## Cd2GeTe4 (101) (space group P-42m, No. 111)
r2SCAN+rVV10 results
surface energy: 0.47 J/m2